First-principles data

Calculations on the 11 O atoms (those within 4 Å of the defect) at interstitial H (charge -1; as H on metal; nearest metals Zn at 1.7 Å, In at 1.8 Å, Ga at 3.0 Å, Zn at 3.0 Å and Ga at 3.5 Å) in a-InGaZnO4 (cooling rate 270 K/ps) with r2SCAN (remark: not checked against measurements; a learned potential made the glass; usually not the lowest form at this charge; without the cell's charged background, about 0.2 eV higher per unit of positive charge) yield an initial-state ⟨EB(defect) − EB(no defect)⟩ for the O 1s level of the same atoms of -0.16 eV.